First-principles data

| formula | space group | functional | remark | magnetic moment per atom [μB per atom] |
|---|---|---|---|---|
| Heusler Ba2HgPb | - | r²SCAN | - | 0.00 |
| NaSn | R-3 | r²SCAN | - | 0.00 |
| CaReB3 (calcium rhenium boride) | #11 | r²SCAN | - | 0.00 |
| D022 NbAl3 | I4/mmm | r²SCAN | - | 0.00 |
| NdCu2Ge2 (neodymium copper germanide) | #139 | PBEsol | 4f moments left out | 0.00 |
| LiAgO (lithium silver oxide) | #67 | r²SCAN | - | 0.00 |
| IrVF6 (iridium vanadium fluoride) | #148 | r2SCAN+U | the magnetic order is undecided | 0.00 |
| SrPdSi3 (strontium palladium silicide) | #107 | r2SCANh | - | 0.00 |